Computed values

* clean Ru(0001) surface, reaction HfCp2Me2 → C12H15Hf* + H* (by C-H scission; HfCp2Me2 = bis(cyclopentadienyl)dimethylhafnium) at a full inhibitor layer of bis(dimethylamino)dimethylsilane (bound by SiMe2(NMe2)2 → SiC6H17N2* + ½ H2; 1.9 per nm²), less one molecule per cell,, surface cell area 1.57 nm²: r2SCAN+rVV10 Bader charge of the reacting Ru atom at the transition state 0.04 e, Bader charge of the reacting C atom at the transition state -0.31 e, Bader charge of the reacting H atom at the transition state -0.04 e